Computed values

According to PBE, TiNbO4 [Cmmm] (+3% uniaxial strain along [001], other dimensions held) has an average DOS within approximately ±0.2 eV of the Fermi level of 0.675 states/eV per atom, a total energy per atom referenced to zero strain of 10.80 meV per atom and a uniaxial stress (tension positive) of 10.34 GPa.